Computed values

crystal, symmetry, case, functional, remark, result
ordered CsMg0.5Cd0.5Br3, P-3m1, "(10-10) slab, 19.7 Å slab", PET-OMat-S (machine-learned potential), -, surface formation energy 0.05 J m-2
In5Sn, R32, "neutral indium vacancy defect (VIn) (next to 10 In and 2 Sn), +2% biaxial (0001) strain, 24-atom supercell, Sn-rich conditions", DFT (PBEsol), doubtful, formation energy 0.56 eV
HfZr2TiSe8, P2/m, "sheet, 2 layers", r2SCAN+D3(BJ), -, E_vac − E_VBM 5.76 eV
NbWS2Se2, P-6m2, "phosphorus-for-sulfur substitution (PS), with 25% phosphorus", GFN1-xTB (tight binding), -, density of states within about 0.4 eV of the Fermi energy 0.478 states/eV per atom
ordered Ga0.5Al0.5P, P3m1, "neutral gallium vacancy defect (VGa), calculated in a cell of 36 atoms", r2SCAN meta-GGA, "doubtful: the moment doesn't fit the electron count, so bands are partly filled on this k-mesh", cell spin magnetic moment 1.5 μB; maximum local spin moment 0.307 μB
pyrite-type palladium diselenide, -, "(010) slab, 9.4 Å slab", SevenNet-l3i5 (machine-learned potential), -, surface formation energy 0.04 J m-2
Hg3Li, P63/mmc, -, DFT (PBE), -, density of states within about 0.4 eV of the Fermi energy 0.280 states/eV per atom
CaBe2CS, P3m1, "(11-20) surface, 5.1 Å film", HSE06@PBE, -, calculated electronic band gap 2.05 eV
TaSbO5, Pm, "nitrogen-for-oxygen substitution (NO) (next to 2 Sb), 1-in-20 replacement", revPBE, -, cell spin magnetic moment 1 μB; maximum local spin moment 0.810 μB
ZnCd2Se2Te, P3m1, "neutral Se vacancy (next to 3 Cd and 1 Zn), 24-atom cell", r2SCAN meta-GGA, -, average outward displacement of the defect's nearest neighbors -0.116 Å; largest atomic shift in the host crystal 0.997 Å
calcium cyanamide, R-3m, "neutral carbon on the nitrogen site (CN), calculated in a cell of 32 atoms", DFT (PBE), doubtful, cell spin magnetic moment 0.999 μB
ordered Sn0.5Si0.5O2, C2, -, MACE-MPA-0 (machine-learned potential), -, modulus of rigidity (Hill average) 15.85 GPa; VRH Young's modulus 38.10 GPa; VRH Poisson's ratio 0.202; aggregate compressional wave velocity V_P 3.775 km/s; polycrystalline shear wave velocity 2.308 km/s; θ_D^el 281.4 K